At the r2SCAN+rVV10 level, K2AgNbS4 (space group Fddd) shows a formation energy of -1.16 eV/atom.
According to r2SCAN, Ta8W (space group I4/mmm, tetragonal) has a formation energy of -0.02 eV/atom.
According to r2SCAN, Rb2Sn2O3 (space group R-3m) has a formation energy of -1.57 eV/atom.
At the r2SCAN level, Ba3In2O5Se (space group P4/mmm, tetragonal) shows a formation energy of -2.34 eV/atom.
At the r2SCAN+rVV10 level, AgBa3S6U (space group R-3c, rhombohedral) shows a formation energy of -1.95 eV/atom.
At the r2SCAN+rVV10 level, Pb2Te3 (space group C2/c) shows a formation energy of -0.31 eV/atom.
According to r2SCAN+rVV10, BiSe2 (space group C2/m, monoclinic) has a formation energy of -0.35 eV/atom.
According to r2SCAN, Ge2N6Sr5 (space group C2/c, monoclinic) has a formation energy of -0.81 eV/atom.
According to r2SCAN+rVV10, GePdS3 (space group C2/m, monoclinic) has a formation energy of -0.43 eV/atom.
According to r2SCAN+rVV10, CsLuS2 (space group R-3m) has a formation energy of -2.12 eV/atom.
At the r2SCAN+rVV10 level, Sb2Se2Te (space group R-3m, rhombohedral) shows a formation energy of -0.19 eV/atom.
According to r2SCAN, F7SnY (space group P21, monoclinic) has a formation energy of -3.51 eV/atom.